First-principles data

crystal; space group; system; theory; energy of formation [eV/atom]
ordered Mo0.5W0.5FePt2; P4/mmm, no. 123; m/n superlattice, m = 2, n = 2; LDA; -0.2